scalar-relativistic ωB97M-V gives the sodium–palladium neutral-atom pair in isolation (lowest state found, impact parameter b = 0, vs. Ecm) (remark: not checked against measurements) a distance of closest approach (at 1000 eV) of 0.4981 Å and a distance of closest approach (at 3000 eV) of 0.3293 Å.